Simulation summary

According to r2SCAN+D3(BJ)-ATM, AuNa3I4 [R-3m] has an energy of formation of -1.22 eV per atom.
At the r2SCAN+D3(BJ)-ATM level, CdCl2 [R-3m] (+2% biaxial strain parallel to (0001), zero out-of-plane strain) shows a static permittivity of 6.5.
At the PBE+D3(BJ) level, Sn3S5Se [P3m1] (+1% axial strain in the [11-20] direction) shows a mean transverse strain of -0.299 %.
At the WC level, HfSi [Cmmm] (with the lattice vectors of TiSi) (remark: without LO-TO splitting) shows a top optical phonon of 402 cm⁻¹.
According to mBJ, Ta2LuY5O14 [C2/m] (with the lattice vectors of LaY5Ta2O14) has a hole mass (harmonic mean over directions) of 2.563 m_e.
According to PBEsol, GaScY6N8 [P2/m] (+2.4% (001) biaxial strain) has a lattice constant a of 6.006 Å, a lattice constant b of 3.428 Å, a lattice constant c of 10.89 Å, a density of 5.712 g/cm³, a mean distance to the nearest neighbour of 2.364 Å and a shortest distance from N to its first shell of neighbours of 2.280 Å.
At the PBE+D3(BJ) level, MoWSSe3 [P3m1] shows an energy of formation of -0.70 eV per atom.
According to LDA, a two-dimensional (2D) nanosheet of Si3H (in-plane εxx = εyy = +2%) has an ionization potential of 4.88 eV.
According to PBE, ZnCr2Se4 [Fd-3m] has a density of 5.434 g/cm³, a mean distance to the nearest neighbour of 2.500 Å, a lattice constant a of 10.59 Å and a mean distance from the Zn site to its 4 nearest neighbours of 2.484 Å. In the lab, it shows a density of 5.49 g/cm³ (spinel, pycnometric) and a = 10.443 Å (cubic).
At the SCAN level, ordered TiSi0.5Ge0.5 [Pmma] (+1% (010) biaxial strain) shows a volume of 17.4 Å³ per atom.
At the SCAN level, SnSb2Se2Te2 [R-3m] shows a calculated band gap of 0.00 eV.
According to MACE-MPA-0 (machine-learned potential), Fe2RuBiO6 [R3] has an elastic constant C44 of 33.60 GPa.